Calculated properties

HSE06 ΔSCF on r²SCAN geometries run on monoclinic zirconium(IV) oxide, W replacing Zr (W_Zr), charge +2, atom: Zr with 7 O at 2.04 to 2.22 Å, 4.0 Å from the defect (remark: such values missed their lab check, which had only other elements) finished: Zr 3d core-level shift relative to the perfect crystal = 0.51 eV